{"formula": "trigonal Mg2Ga2Te5", "sg": "P-3m1", "xc": "r2SCAN+rVV10", "mean Bader basin volume (Mg) [Å³]": 6.5, "mean Bader basin volume (Ga) [Å³]": 18.5, "mean Bader basin volume (Te) [Å³]": 43.4}
{"formula": "La3Pt2Ga3", "sg": "Cmcm", "xc": "r2SCAN", "interband ε2 (3 eV)": 8.1, "interband ε2 (5 eV)": 7.9}
{"formula": "cubic CsNi2F6", "sg": "Fd-3m", "xc": "r2SCAN+U", "colour CIELAB (L*)": 18, "colour CIELAB (a*)": -9, "colour CIELAB (b*)": -10, "colour CIELAB (C*)": 14}
{"formula": "tetragonal niobium oxytrifluoride", "sg": "P-421m", "xc": "r2SCAN+rVV10", "electron mass (in the ab plane) [m_e]": 11, "electron mass (along c) [m_e]": 0.47}
{"formula": "rhombohedral Ca2Zn17", "sg": "R-3m", "xc": "r2SCAN", "states at the Fermi level per eV per atom of its element (Ca 3d)": 0.68, "states at the Fermi level per eV per atom of its element (Zn 3d)": 0.008}
{"formula": "orthorhombic Na3CrN3", "sg": "Cmc21", "xc": "r2SCAN", "volume [Å³ per atom]": 13.7}
{"formula": "Al2(HPO3)3", "sg": "P63/m", "xc": "r2SCAN", "shear modulus [GPa]": 27.9, "Young's modulus [GPa]": 67.4, "Poisson ratio": 0.21, "density [g/cm³]": 2.56, "hydrostatic bulk modulus [GPa]": 32.2, "universal anisotropy index": 3.2}
{"formula": "hexagonal ScMg3Zr3", "sg": "P63/m", "xc": "r2SCAN", "interband ε2 (0.5 eV)": 49, "interband ε2 (0.75 eV)": 51, "interband ε2 (1 eV)": 42, "interband ε2 (1.25 eV)": 33, "interband ε2 (1.5 eV)": 30, "interband ε2 (2 eV)": 25}
{"formula": "Sr2Cr2O7", "sg": "P-1", "xc": "r2SCAN+U", "magnetic moment [μB per atom]": 0.18}
{"formula": "rhombohedral Mg2Ni3Ir", "sg": "R-3m", "xc": "r2SCAN", "quadrupole coupling size (Ni) [MHz]": 5.95, "highest NQR line (Ni) [MHz]": 3.31}
{"formula": "tetragonal Ca2Pd3ZnAs4", "sg": "P-4m2", "xc": "r2SCAN", "plasma frequency [eV]": 3.48, "rms Fermi velocity [×10⁵ m/s]": 5.01, "resistivity times mean free path [×10⁻¹⁶ Ω m²]": 21.7, "lowest plasma frequency [eV]": 2.85, "highest plasma frequency [eV]": 3.75, "resistivity times mean free path along best axis [×10⁻¹⁶ Ω m²]": 18.7}
{"formula": "orthorhombic Pt2Cu", "sg": "Pnma", "xc": "r2SCAN", "theoretical band gap [eV]": 0.00}
{"formula": "cubic TaVCr4", "sg": "F-43m", "xc": "r2SCAN", "electrons per atom (filled shells, Ta 5d)": 3.9, "band centre from the Fermi level (filled shells, Ta 5d) [eV]": -2.48, "electrons per atom (filled shells, V 3d)": 3.8, "band centre from the Fermi level (filled shells, V 3d) [eV]": -1.88, "electrons per atom (filled shells, Cr 3d)": 5.2, "band centre from the Fermi level (filled shells, Cr 3d) [eV]": -2.27}
{"formula": "hexagonal Mg3Ni2Ir3B", "sg": "P-62m", "xc": "r2SCAN", "interband ε2 (0.5 eV)": 76, "interband ε2 (0.75 eV)": 55, "interband ε2 (1 eV)": 37, "interband ε2 (1.25 eV)": 22, "interband ε2 (1.5 eV)": 17, "interband ε2 (2 eV)": 20}
{"formula": "beta-tungsten trioxide", "sg": "Pbcn", "xc": "r2SCAN", "electron density of states mass [m_e]": 1.3, "effective density of conduction states at 300 K [per cm³]": 3.6e+19, "distance to the next conduction band [eV]": 0.00, "hole mass [m_e]": 2.9, "hole density of states mass [m_e]": 6.0, "effective density of valence states at 300 K [per cm³]": 3.7e+20}
{"formula": "monoclinic Pb2Hf3S8", "sg": "C2/m", "xc": "r2SCAN+rVV10", "nearest neighbours (Hf–S) [Å]": 2.48, "nearest neighbours (Pb–S) [Å]": 2.84}